Simulation summary

Crystal & Symmetry & System & Theory & Result \\
\hline
FeCu$_4$Al$_5$(010) & C2/m & thickness t = 4.0 Å & GGA-PBEsol & workfunction 4.60 eV \\
ordered MgHf$_{0.5}$Zr$_{0.5}$O$_3$ & R3 & - & GGA-PBE & v$_t$ (polycrystal) 3.530 km s⁻¹; Θ$_D$ (elastic) 515.2 K \\